Simulation summary

r2SCAN+rVV10 run on short-circuited IrAl/PbZr0.5Ti0.5O3/IrAl (001) heterostructure with Ir-terminated IrAl and with PbZr0.5Ti0.5O3 in the tetragonal P4mm phase, 16 cation planes thick, ending in (Zr,Ti)O2 below and PbO above, ordered alloy, CsCl-type IrAl strained to fit the film, abrupt single-domain model (remark: not checked against measurements) finished: algebraically smaller principal strain of the electrode made commensurate with the film (compression negative) = -5.7 %, maximum in-plane principal strain applied to the electrode to match the film (positive for tension) = -5.7 %